Computed values

According to DFT-PBEsol, a neutral Li interstitial defect in cubic MgZnAl₄O₈ in F4̄3m, no. 216 (pure-element reservoirs, 28-atom supercell) has a ΔE_f of 3.21 eV. According to SevenNet-0 (machine-learned potential), a neutral N monovacancy (site 1 of 8) in monoclinic GeSi₂N₄ in Pm, no. 6 (pure-element reservoirs, 28-atom supercell) has a ΔE_f of 3.88 eV.